crystal	symmetry	system	method	remark	theoretical electronic band gap [eV]	experimental value
Ga3ZnY3Ge2	P-62m, no. 189	(10-10) slab, film thickness 18.3 Å	HISS	-	0.00	-
VTiW2O8	Imm2, no. 44	-	HSE06	-	0.00	-
ordered YbSb2O4Br0.5Cl0.5	I4/mmm, no. 139	-	HSE06	4f levels left out	0.00	-
CdSbO2Cl	P21/m	-	LDA	-	2.25	-
InPd	C2/m, no. 12	(100) slab, film thickness 12.2 Å	HISS	-	0.00	bulk InPd (B2, Pm-3m): band gap = 0 eV (a metal, no gap)
Cu3Ag2F8	C2/m, no. 12	(110) slab, film thickness 10.2 Å	HSE12s	-	4.36	-
LiRbO	Pnma, no. 62	(100) slab, film thickness 9.7 Å	r2SCAN	-	1.42	-
ZnIrTaMg	F-43m, no. 216	(110) slab, film thickness 8.9 Å	LDA	-	0.00	-
Ag2Pd	I4/mmm, no. 139	(001) slab, film thickness 17.8 Å	HSE06	-	0.00	-
InGaSe2Te2	P1	-	r2SCAN+rVV10+SOC	-	0.90	-
SrTiO3 (strontium titanate)	P21/m, no. 11	-	SCAN	-	4.56	SrTiO3 (perovskite): band gap = 3.2 eV (approximate value)
Ta4Ru5Zn	P4/mmm	(110) surface, 4.5 Å film	HSE06	-	0.00	-
Al2Sc2La	P4/mbm, no. 127	(100) slab, film thickness 17.0 Å	HISS+SOC	-	0.00	-
Ta3Te2	I4/mmm, no. 139	freestanding sheet, 2 layers thick	rVV10	-	0.00	-
CuAg	P4/nmm, no. 129	(100) slab, film thickness 8.5 Å	r2SCAN+SOC	-	0.00	-
ZnPd5	C2/m, no. 12	-	r2SCAN	-	0.00	-